Computed values

With vdW-DF-cx, we obtain for hexagonal lithium phosphide in No. 194 an electron band mass of 0.30 m0.
With SCAN+rVV10, we obtain for WMo3Se7Te in P3m1 (at 4.5 GPa) a calculated electronic band gap of 0.6 eV.
With r2SCAN, we obtain for SiO2 in I-4 a maximum zone-centre phonon frequency ω_max of the modelled cell of 1190 1/cm.
With HISS, we obtain for ZrTi2PtO in No. 140 an average DOS within approximately ±0.2 eV of the Fermi level of 0.421 states/eV per atom.
Calculations on Na2InGaS4 in No. 82 with WC yield a hole eff. mass (directional harmonic avg.) of 0.643 m0.
With vdW-DF2, we obtain for Pb2MnTeO6 in No. 225 (remark: not the ground state; doubtful) a second-order elastic constant C11 of 212.9 GPa, a second-order elastic constant C12 of 91.32 GPa and a second-order elastic constant C44 of -88.75 GPa.
Calculations on Co2PtPdSi2 in No. 99 (uniaxially strained by +0.75% along [110]) with r2SCAN (remark: without LO-TO splitting) yield a highest-frequency Γ mode without LO–TO splitting of 434 1/cm.
With mTASK, we obtain for hexagonal Gd2O2S in P-3m1 a total magnetic moment per atom of 2.8 μ_B/atom.